1. B₂Co₃Zr [P6/mmm], C dopant on a B site, 1 of 12 replaced: r2SCAN+SOC density of states N(E) averaged over approximately EF ± 0.4 eV 0.486 states/eV per atom
2. PtNiGe [P4/nmm], neutral Ni-on-Ge antisite, 24-atom cell: AM05 density of states N(E) averaged over approximately EF ± 0.4 eV 0.562 states/eV per atom, spin polarization around the Fermi energy -24.21 %, total spin magnetic moment of the cell 1.482 Bohr magnetons, largest atomic spin magnetic moment 0.678 Bohr magnetons
3. NaRbSe [P4/nmm], neutral Na-on-Rb antisite, 24-atom simulation cell, with respect to the elemental phases: DFT (PBEsol) formation energy 0.6 eV
4. C₂PSnTa₄, (112̄0)-oriented film, with a thickness of about 8 Å, orientation given in the ordered crystal's own axes: optB88-vdW workfunction 4.4 eV